ordered ZnSe$_{0.5}$Te$_{0.5}$(11$\bar{2}$0) (P3m1) (6.2 Å film) was studied in PBEsol+U, where its electron affinity (EA) equals 3.5 eV. Within RPBE, cubic CsHgCl$_3$ (Pm$\bar{3}$m) is found to have an incompressibility of 35 GPa.